Computed values

At the rev-vdW-DF2 level, SnPb3S8 (R-3) (remark: doubtful: it includes the strain energy of another functional's geometry) shows a formation energy referenced to the Pa-3 phases of PbS2 and SnS2 of -0.390 meV per atom.